DFT results

Q: What does GGA-PBE give for a neutral O vacancy (site 2 of 4) in LaYNb2O8 [C2] (24-atom cell, from the pure elements) (remark: doubtful: it includes the strain energy of another functional's geometry)?
A: The formation energy is 5.6 eV.

Task: estimate the GGA-PBE result for a neutral Sb vacancy (site 2 of 2) in GeSb2Se2Te2 [R3m] (28-atom cell, from the pure elements) (remark: doubtful: it includes the strain energy of another functional's geometry).
Answer: formation energy 1.0 eV

Q: What does SCAN give for a neutral hydrogen interstitial defect (H_i) in K1 O3 Ti1 [Pmm2] (30-atom supercell, referenced to the pure elements) (remark: doubtful: it includes the strain energy of another functional's geometry)?
A: The formation energy is -2.4 eV.

Q: What does SevenNet-l3i5 (machine-learned potential) give for a neutral fluorine interstitial defect (F_i) in diamond-cubic germanium [Fd-3m] (32-atom supercell, referenced to the pure elements)?
A: The formation energy is -2.2 eV.